Calculated properties

[vdW-DF-C09] CdSTe2Zn2 (space group I-4m2, no. 119), [001] axis strained uniaxially by -3%: computed band gap = 1.02 eV
[SevenNet-l3i5 (machine-learned potential)] AlPd3 (space group P4/mbm, no. 127): bulk modulus = 160 GPa
[r2SCAN+D3(BJ)-ATM] Hg2MgS6Zn3 (space group P3m1, no. 156): formation energy = -0.85 eV per atom
[DFT-HSE06] AgGaHg2S2Se2 (space group Fmm2, no. 42): volume = 25.5 Å³ per atom
[AM05] Au2BaCdGa (space group I-4m2, no. 119): computed band gap = 0.00 eV
[DFT-r2SCAN] Al5As3O3 (space group Pmm2, no. 25): electron effective mass = 0.25 electron masses
[DFT-PBEsol] CsGaInO4Rb (space group I-4, no. 82): electron effective mass = 0.35 electron masses
[DFT-HSE06] SbSc2Sn (space group R-3m, no. 166): density of states within about 0.2 eV of the Fermi level = 0.354 states/eV per atom, mean Fermi velocity = 6.530 10⁵ m/s, shear modulus (Hill average) = 23.85 GPa, Young's modulus (Hill average) = 63.94 GPa, elastic constant C11 = 90.49 GPa, elastic constant C12 = 45.44 GPa
[TPSSh] zinc-blende Si0.5Ge0.5, (110) plane strained biaxially by +2.4%, remaining dimensions unchanged: computed band gap = 0.98 eV; vs expt.: Si0.5Ge0.5 (alloy, amorphous): optical gap 1.43 eV (film, hydrogenated a-Si,Ge:H, about 50 at.% Ge, magnetron sputtered, Tauc plot)
[SevenNet-l3i5 (machine-learned potential)] orthorhombic PtSi: lowest optical phonon at the zone centre (negative if imaginary) = -42.77 cm⁻¹
[MACE-MPA-0 (machine-learned potential)] CuTiY (space group P4/nmm, no. 129): shear modulus (Hill average) = 18.74 GPa, Young's modulus (Hill average) = 51.27 GPa, elastic constant C11 = 81.64 GPa, elastic constant C12 = 67.10 GPa, elastic constant C13 = 52.35 GPa, elastic constant C33 = 78.55 GPa
[PBE0] GeSi2 (space group I-4m2, no. 119), [001] axis strained uniaxially by +1.2%: computed band gap = 1.71 eV